Computed values

With the bands' velocities (r2SCAN, with PBEsol's spin-orbit correction), we obtain for Zr2WSi2 (P4/mbm) a r2SCAN plasma energy including any spin-orbit correction of 2.06 eV.

Calculations on B2 Mg₀.₅Hg₀.₅ with the bands' velocities (r2SCAN, with PBEsol's spin-orbit correction) yield a r2SCAN plasma energy including any spin-orbit correction of 8.93 eV.

With the bands' velocities (r2SCAN, with PBEsol's spin-orbit correction), we obtain for LaSnO (P4/nmm) a r2SCAN plasma energy including any spin-orbit correction of 4.34 eV.

With the bands' velocities (r2SCAN, with PBEsol's spin-orbit correction), we obtain for V8Sn (R-3) (spin-orbit: if heavy) a r2SCAN plasma energy including any spin-orbit correction of 2.51 eV.

Calculations on monoclinic Zr₄HfC₄ (C2/m) (spin-orbit: if heavy) with the bands' velocities (r2SCAN, with PBEsol's spin-orbit correction) yield a r2SCAN plasma energy including any spin-orbit correction of 3.40 eV.

Calculations on hexagonal Bi₂NiZr₆ (P6̄2m) with the bands' velocities (r2SCAN, with PBEsol's spin-orbit correction) yield a r2SCAN plasma energy including any spin-orbit correction of 3.02 eV.

Calculations on hexagonal ReZrSi (P6̄2m) (spin-orbit: if heavy) with the bands' velocities (r2SCAN, with PBEsol's spin-orbit correction) yield a r2SCAN plasma energy including any spin-orbit correction of 2.17 eV.

With the bands' velocities (r2SCAN, with PBEsol's spin-orbit correction), we obtain for tetragonal Ir₂CaGe₂ (I4/mmm) a r2SCAN plasma energy including any spin-orbit correction of 4.17 eV.

With the bands' velocities (r2SCAN, with PBEsol's spin-orbit correction), we obtain for Ni2HfSb (P63/mmc) a r2SCAN plasma energy including any spin-orbit correction of 3.32 eV.

With the bands' velocities (r2SCAN, with PBEsol's spin-orbit correction), we obtain for cubic BiAuLi (F4̄3m) a r2SCAN plasma energy including any spin-orbit correction of 4.97 eV.

With the bands' velocities (r2SCAN, with PBEsol's spin-orbit correction), we obtain for Hf2GaN (P63/mmc) a r2SCAN plasma energy including any spin-orbit correction of 4.14 eV.

With the bands' velocities (r2SCAN, with PBEsol's spin-orbit correction), we obtain for Ti7TaN8 (Fm-3m) a r2SCAN plasma energy including any spin-orbit correction of 7.70 eV.

With the bands' velocities (r2SCAN, with PBEsol's spin-orbit correction), we obtain for tetragonal Pt₇ScCa₂As₃ (I4̄m2) a r2SCAN plasma energy including any spin-orbit correction of 2.39 eV.

With the bands' velocities (r2SCAN, with PBEsol's spin-orbit correction), we obtain for orthorhombic WHfSi (Pnma) a r2SCAN plasma energy including any spin-orbit correction of 2.74 eV.

With the bands' velocities (r2SCAN, with PBEsol's spin-orbit correction), we obtain for orthorhombic ZrPa (Pmmn) a r2SCAN plasma energy including any spin-orbit correction of 2.91 eV.

Calculations on HfZr2N (Cmc21) with the bands' velocities (r2SCAN, with PBEsol's spin-orbit correction) yield a r2SCAN plasma energy including any spin-orbit correction of 2.46 eV.

With the bands' velocities (r2SCAN, with PBEsol's spin-orbit correction), we obtain for orthorhombic Sn₂La (Cmmm) a r2SCAN plasma energy including any spin-orbit correction of 3.92 eV.

Calculations on tetragonal Au₂CaSi₂ (I4/mmm) with the bands' velocities (r2SCAN, with PBEsol's spin-orbit correction) yield a r2SCAN plasma energy including any spin-orbit correction of 5.53 eV.

Calculations on ZrTa2N (I4/mmm) (spin-orbit: if heavy) with the bands' velocities (r2SCAN, with PBEsol's spin-orbit correction) yield a r2SCAN plasma energy including any spin-orbit correction of 4.13 eV.

With the bands' velocities (r2SCAN, with PBEsol's spin-orbit correction), we obtain for orthorhombic AgPtPd₂ (Cmmm) a r2SCAN plasma energy including any spin-orbit correction of 5.60 eV.

Calculations on TaMo2 (I4/mmm) with the bands' velocities (r2SCAN, with PBEsol's spin-orbit correction) yield a r2SCAN plasma energy including any spin-orbit correction of 6.75 eV.

With the bands' velocities (r2SCAN, with PBEsol's spin-orbit correction), we obtain for B2 AlIr a r2SCAN plasma energy including any spin-orbit correction of 3.97 eV.

With the bands' velocities (r2SCAN, with PBEsol's spin-orbit correction), we obtain for trigonal Ti₃Hf₂N₄ (P3̄m1) a r2SCAN plasma energy including any spin-orbit correction of 4.03 eV.

With the bands' velocities (r2SCAN, with PBEsol's spin-orbit correction), we obtain for tetragonal Ir₃MoHf₄ (I4/mmm) a r2SCAN plasma energy including any spin-orbit correction of 4.27 eV.

Calculations on Heusler AlHfCu₂ (Fm3̄m) with the bands' velocities (r2SCAN, with PBEsol's spin-orbit correction) yield a r2SCAN plasma energy including any spin-orbit correction of 5.81 eV.

Calculations on cubic HfSc₃N₄ (Pm3̄m) with the bands' velocities (r2SCAN, with PBEsol's spin-orbit correction) yield a r2SCAN plasma energy including any spin-orbit correction of 5.06 eV.

With the bands' velocities (r2SCAN, with PBEsol's spin-orbit correction), we obtain for Zr10In3Bi3 (P-62m) a r2SCAN plasma energy including any spin-orbit correction of 2.24 eV.

With the bands' velocities (r2SCAN, with PBEsol's spin-orbit correction), we obtain for cubic SnPt₇ (Fm3̄m) a r2SCAN plasma energy including any spin-orbit correction of 3.82 eV.

Calculations on PbZr₂C MAX phase (spin-orbit: if heavy) with the bands' velocities (r2SCAN, with PBEsol's spin-orbit correction) yield a r2SCAN plasma energy including any spin-orbit correction of 4.68 eV.

Calculations on rhombohedral Sc₄GeTe₃ (R3m) (spin-orbit: if heavy) with the bands' velocities (r2SCAN, with PBEsol's spin-orbit correction) yield a r2SCAN plasma energy including any spin-orbit correction of 2.72 eV.

With the bands' velocities (r2SCAN, with PBEsol's spin-orbit correction), we obtain for cubic SnRh₇ (Fm3̄m) a r2SCAN plasma energy including any spin-orbit correction of 6.42 eV.

With the bands' velocities (r2SCAN, with PBEsol's spin-orbit correction), we obtain for rhombohedral Hf₄C₃N (R3̄m) a r2SCAN plasma energy including any spin-orbit correction of 4.67 eV.